First-principles data

According to PBEsol, TiSi₃C₄ in P3m1 has a m_h* (harmonic average over directions) of 0.724 m0, a Hill-averaged shear modulus G_H of 91.10 GPa, a VRH-averaged elastic modulus E of 237.9 GPa, a C11 of 414.4 GPa and a C12 of 111.5 GPa.

According to PBEsol, Ca₂BaSb₂ in P-3m1 has a m_h* (harmonic average over directions) of 0.492 m0, a Hill-averaged shear modulus G_H of 17.43 GPa, a VRH-averaged elastic modulus E of 44.24 GPa, a C11 of 55.97 GPa and a C12 of 25.77 GPa.